Computed values

V_O in TiN(001)/a-HfO2/TiN(001) with 5.2×10¹⁴ cm⁻² extra O, interface #2, 5.6 Å from the electrode's outermost atomic layer, in amorphous HfO2, CN = 3 (Hf), 8.6×10¹³/cm² by r²SCAN (remark: one site in one model; the defect moves or rebonds away from this site; includes another atom's leaving its site) -> charge state at the electrode's Fermi level 2 e, number of Bader electrons that the electrode gains from the defect 0.62, shortest distance across the vacancy, Hf-Hf 3.34 Å
N on O's site in a stack of amorphous Al2O3 between W(110) electrodes with 6.2 more O per nm², 8.8 Å from the electrode's outer plane at interface 1, in the amorphous Al2O3, at a site bonded to 3 Al, 8.8×10¹³ per cm² by LAK (remark: one site in one model; includes another atom's leaving its site) -> charge state at the electrode's Fermi level -1 e